Calculated properties

crystal; symmetry; method; mean linear thermal expansion at 300 K in the full quasi-harmonic approximation by PBEsol [10⁻⁶/K]
perovskite KMgF3; Pm-3m; PBEsol, fully quasi-harmonic; 22.5